Computed values

[PBE] yttrium dialuminide (space group Fd3̄m, #227): lowest ω_opt(Γ) (< 0 if imaginary) = 156.0 cm-1
[PBE] Ce2Sb (space group I4/mmm): ΔHf = -0.75 eV/atom